[r2SCAN + harmonic transition-state theory] an O vacancy near the interface of Al2O3 on Si(001), 2.8 Å into the amorphous Al2O3 from interface 1, the upper (001) face of Si against Al2O3, total charge +1, reaction: H in the O vacancy → the vacancy + H on a nearby anion (remark: one path at one site in one model; only H's modes are counted; no tunnelling; not checked against measurements): hydrogen/deuterium rate ratio of the forward reaction at 125 °C = 1.9, hydrogen/deuterium rate ratio of the forward reaction at 400 °C = 1.6, KIE (kH/kD) of the reverse reaction at 125 °C = 3.7, KIE (kH/kD) of the reverse reaction at 400 °C = 2.3
[r2SCAN + harmonic transition-state theory] regular Si–Si bond near the relaxed Si0.5Ge0.5(001)/SiO2 interface, 0.7 Å into the Si0.5Ge0.5 from interface 2, total charge +1, reaction: Si-H-Si → Si-Si + H on a nearby anion (remark: one path at one site in one model; only H's modes are counted; no tunnelling; not checked against measurements): hydrogen/deuterium rate ratio of the forward reaction at 125 °C = 2.1, hydrogen/deuterium rate ratio of the forward reaction at 400 °C = 1.7
[r2SCAN + harmonic transition-state theory] regular C-C bond site near the 4H-SiC/SiO2 interface (polar (0001)/(000-1) faces, model 4), 1.1 Å into the 4H-SiC from interface 1, the Si face, (0001), of 4H-SiC against SiO2, total charge 0, reaction: C-C + H2S → C-SH + H-C (remark: one path at one site in one model; an end point may not be fully relaxed; more than one step, with one saddle converged; only H's modes are counted; no tunnelling; not checked against measurements): hydrogen/deuterium rate ratio of the forward reaction at 125 °C = 2.2, hydrogen/deuterium rate ratio of the forward reaction at 400 °C = 1.8